Computed values

compound, system, theory, remark, (+2/0) charge transition level above the VBM of orthorhombic Hf0.5Zr0.5O2 [eV]
O vacancy near the interface of orthorhombic Hf0.5Zr0.5O2(100) on amorphous Al2O3, "5.1 Å from interface 2 in a-Al2O3, coordinated by 3 Al", HISS, one site in one model; a lower structure may be missing; the same calculation in HSE06 missed its lab check, 4.02
O vacancy near the interface of orthorhombic Hf0.5Zr0.5O2(100) on amorphous SiO2, "1.8 Å beyond interface 1, inside orthorhombic Hf0.5Zr0.5O2", HSE06, one site in one model; the defect moves or rebonds away from this site; this method missed its lab check, 4.95